Computed values

| Compound | System | Theory | Remark | Log10 of the prefactor in s⁻¹ (including the zero-point term, 25 °C) | Log10 of the prefactor in s⁻¹ (including the zero-point term, 400 °C) | Log10 of the prefactor in s⁻¹ (including the zero-point term, 900 °C) |
|---|---|---|---|---|---|---|
| Al₂SiO₅ in the amorphous state | reaction Si-O + HCl → Si-Cl + H-O of one molecule with one Si-O bond, one typical bond, r = 1.63 Å, θ(Si–O–Si) = 137°, nearest neighbors of attacked Si: 4 O, of leaving O: 2 Si | transition-state theory on r2SCAN+rVV10 | not checked against measurements; a learned potential made the glass; other bonds change too; no tunnelling or back reaction | 11.5 | 11.8 | 11.8 |